We ran r2SCAN+rVV10 on melt-quenched amorphous 33.1Al2O3–17.3Y2O3–28.6HfO2–21.1TiO2 (mol%) (remark: a learned potential made the glass) and found that its density (d) is 5.146 g/cc, its E is 138.090 GPa, its ⟨CN_cation⟩ is 5.524, its average bond distance is 2.030 Å and its formation energy is -3.504 eV atom⁻¹.
We ran r2SCAN on a-Zr70P24Ta6 (remark: a learned potential made the glass) and found that its density (d) is 6.752 g/cc, its average CN is 11.807, its average bond distance is 3.067 Å and its formation energy is -0.670 eV atom⁻¹.
We ran a learned potential on melt-quenched amorphous 45.6Al2O3–40SiO2–14.4Sc2O3 (mol%) and found that its mass per unit volume is 2.847 g/cc, its atomic density is 79.667 atoms/nm³ and its ⟨CN_cation⟩ is 4.509.
We ran r2SCAN+rVV10 on melt-quenched amorphous 62SnO2–38ZnO (mol%) (remark: a learned potential made the glass) and found that its density (d) is 6.298 g/cc, its E is 108.836 GPa, its ⟨CN_cation⟩ is 5.358, its average bond distance is 2.048 Å and its formation energy is -1.700 eV atom⁻¹.
We ran r2SCAN on a-Fe79B12Si9 (remark: a learned potential made the glass) and found that its mass per unit volume is 7.15 g/cc.
We ran r2SCAN+rVV10 on melt-quenched amorphous Si48Se52 (remark: a learned potential made the glass) and found that its mass per unit volume is 3.23 g/cc.
When amorphous SiSrON (30.1 at.% Si, 7.5 at.% Sr, 51.8 at.% O and 10.6 at.% N) is calculated with a learned potential, the mass per unit volume is 2.884 g/cc, the atomic density is 70.001 atoms/nm³ and the ⟨CN_cation⟩ is 4.557.
When melt-quenched amorphous P10Te90 is calculated with r2SCAN+rVV10 (remark: a learned potential made the glass), the density (d) is 5.577 g/cc, the E is 20.179 GPa, the average CN is 2.343, the average bond distance is 2.780 Å and the formation energy is 0.142 eV atom⁻¹.
We ran r2SCAN on a-Zr40Y34Ti26 (remark: a learned potential made the glass) and found that its density (d) is 5.278 g/cc, its average CN is 11.957, its average bond distance is 3.254 Å and its formation energy is 0.194 eV atom⁻¹.
We ran r2SCAN+rVV10 on melt-quenched amorphous 32.2SiO2–11.1Bi2O3–22.2TiO2–34.4TeO2 (mol%) (remark: a learned potential made the glass) and found that its density (d) is 4.952 g/cc, its E is 57.051 GPa, its ⟨CN_cation⟩ is 4.486, its average bond distance is 1.943 Å and its formation energy is -2.156 eV atom⁻¹.
We ran r2SCAN+rVV10 on melt-quenched amorphous 47.1In2O3–52.9ZnO (mol%) (remark: a learned potential made the glass) and found that its density (d) is 6.553 g/cc, its E is 101.559 GPa, its ⟨CN_cation⟩ is 5.118, its average bond distance is 2.111 Å and its formation energy is -1.697 eV atom⁻¹.
When melt-quenched amorphous Ge49Sb12Se39 is calculated with r2SCAN+rVV10 (remark: a learned potential made the glass), the mass per unit volume is 5.05 g/cc.